First-principles data

Formula  Case  Method  Remark  Energy change on moving the solute from a substitutional site in bulk CuAl2 to the most stable segregation site [eV]
θ-CuAl2 with Co substituted on Al sites at the (112)[1-10] symmetric tilt grain boundary  0.83 nm² per solute atom  RPBE  not checked against measurements; a lower, rearranged form isn't counted  -1.20